## tetragonal HfTaC2(100) (P4/nmm, no. 129), 9.6-Å-thick slab
optB88-vdW results
work function φ: 4.01 eV

## tetragonal Mg2RhAu(110) (P4/mmm, no. 123), 9.1-Å-thick slab
r2SCAN+D3(BJ)-ATM results
work function φ: 4.35 eV

## 3R-calcium digermanide(11-20), 7.9-Å-thick slab
GGA-PBEsol results
work function φ: 3.62 eV

## LaAuAgGe2 (I-4m2), (100) surface, 8.7 Å film
r2SCAN+SOC results
work function φ: 3.75 eV

## TmZnSn2 (P4/nmm), (101) surface, 4.0 Å film
GGA-PBEsol results
work function φ: 3.80 eV

## WMo (Amm2), (010) surface, 6.7 Å film
AM05 results
work function φ: 4.53 eV

## trigonal Rh2Au3Zn4(10-10) (P-3m1, no. 164), 3.7-Å-thick slab
HSE results
work function φ: 4.47 eV

## tetragonal Zr4Cu3(101) (I4/mmm, no. 139), 12.7-Å-thick slab
GGA-PBEsol results
work function φ: 3.37 eV

## monoclinic Hf3Zr2Ti2N7(100) (C2/m, no. 12), 9.8-Å-thick slab
r²SCAN results
work function φ: 2.70 eV

## hexagonal Cu3In(0001) (P6_3/mmc, no. 194), 4.3-Å-thick slab
PBEsol+D3(BJ) results
work function φ: 4.53 eV

## RbMnP (P4/nmm), (100) surface, 13.4 Å film
HSE12s results
remark: doubtful
work function φ: 2.60 eV

## monoclinic TaTi2Si3(100) (P2/m, no. 10), 5.6-Å-thick slab
TM results
work function φ: 3.59 eV

## TiAs (P213), (001) surface, 12.5 Å film
r2SCAN+SOC results
work function φ: 4.34 eV

## cubic ScZrPtPd(110) (F-43m, no. 216), 7.0-Å-thick slab
GGA-PBEsol results
work function φ: 3.71 eV

## Ti2Nb3Ru5, thin film exposing the (100) face, slab thickness ca. 13 Å, Miller indices {211} in the underlying cubic lattice, Ni substitution at the outermost Ru positions
GGA-PBEsol results
work function φ: 4.00 eV

## BaCo2N2 (I4/mcm), (101) surface, 7.5 Å film
WC results
work function φ: 2.86 eV

## tetragonal Zr4Ru(110) (I4/m, no. 87), 11.0-Å-thick slab
HSE results
work function φ: 3.60 eV

## Pt8PdAl2 (C2/m), (001) surface, 11.9 Å film
r²SCAN results
work function φ: 4.96 eV

## SrNbO3 (R-3c), (11-20) surface, 5.7 Å film
HSE results
work function φ: 2.78 eV

## monoclinic Sc5AsSe5(100) (C2/m, no. 12), 17.1-Å-thick slab
N12 results
work function φ: 3.47 eV

## rhombohedral Mo3N2(10-11) (R-3m, no. 166), 9.8-Å-thick slab
HSE results
work function φ: 4.43 eV

## hexagonal Y2RhGa3(10-10) (P6_3/mmc, no. 194), 9.4-Å-thick slab
vdW-DF-C09 results
work function φ: 2.72 eV

## cubic MgPt3(111) (Pm-3m, no. 221), 9.0-Å-thick slab
r2SCAN+SOC results
work function φ: 4.88 eV

## tetragonal CaRhSb2(100) (P4/nmm, no. 129), 10.8-Å-thick slab
r²SCAN results
work function φ: 4.13 eV

## tetragonal CaAuCuGe2(100) (I-4m2, no. 119), 4.2-Å-thick slab
r²SCAN results
work function φ: 3.69 eV

## tetragonal V8Co(110) (I4/mmm, no. 139), 12.3-Å-thick slab
r²SCAN results
work function φ: 4.92 eV

## RuCo4Ni2 (I4mm), (100) surface, 6.3 Å film
BEEF-vdW results
remark: doubtful: the cells may differ in a second way, such as a distortion that only some of them made, so their differences needn't come from the stated change
work function φ: 4.69 eV

## orthorhombic La5IrGa2(100) (Pbam, no. 55), 7.9-Å-thick slab
r²SCAN results
work function φ: 2.46 eV

## trigonal VMo3Ga2C2(11-20) (P3m1, no. 156), 4.5-Å-thick slab
LDA results
work function φ: 4.40 eV

## tetragonal Sc5As4S(100) (I4/m, no. 87), 8.5-Å-thick slab
GGA-PBEsol results
work function φ: 3.96 eV

## FeIr4Zn, (110) film, about 8 Å thick
r²SCAN results
remark: not the ground state; doubtful
work function φ: 5.15 eV

## tetragonal NpAsS(100) (P4/nmm, no. 129), 9.5-Å-thick slab
SOGGA results
work function φ: 3.75 eV